Computed values

Calculations on CsTlZnB$_{2}$O$_{5}$ (No. 14) with r²SCAN yield an incompressibility of 26 GPa. With r²SCAN, we obtain for YNi$_{4}$Zn (No. 180) an incompressibility of 151 GPa. Calculations on CsPd2S3 (R-3m) with r2SCAN+rVV10 yield an incompressibility of 36 GPa. Calculations on LiMg2AlO4 (Cmmm) with r²SCAN yield an incompressibility of 164 GPa. With r²SCAN, we obtain for KMg$_{6}$AlGe$_{3}$O$_{13}$(OH)F (No. 1) an incompressibility of 56 GPa. Calculations on MoRe$_{7}$Al$_{4}$ (No. 8) with r²SCAN yield an incompressibility of 264 GPa. Calculations on Mg4Pd5Sb4 (P-43m) with r2SCAN+rVV10 yield an incompressibility of 100 GPa. Calculations on LiMg$_{7}$Te$_{7}$Cl (No. 81) with r2SCAN+rVV10 yield an incompressibility of 25 GPa. With r2SCAN+rVV10, we obtain for B5C6N5 (Cm) an incompressibility of 149 GPa. With r²SCAN, we obtain for ordered Rb$_{0.5}$K$_{0.5}$WO$_{3}$ (No. 225) an incompressibility of 223 GPa. Calculations on Rb$_{2}$K$_{4}$Mg$_{3}$Si$_{3}$Te$_{6}$Se$_{6}$ (No. 113) with r2SCAN+rVV10 yield an incompressibility of 24 GPa. Calculations on Tc$_{2}$AlGe$_{3}$ (No. 38) with r²SCAN yield an incompressibility of 181 GPa. With r2SCAN+rVV10, we obtain for Co$_{2}$Th$_{3}$N$_{5}$ (No. 71) an incompressibility of 214 GPa. Calculations on ScPa$_{3}$N$_{4}$ (No. 129) with r²SCAN yield an incompressibility of 224 GPa. With r2SCAN+rVV10, we obtain for NaMo$_{2}$(PO$_{4}$)$_{3}$ (No. 167) an incompressibility of 115 GPa. With r2SCAN+rVV10, we obtain for SnTe$_{3}$ (No. 12) an incompressibility of 39 GPa.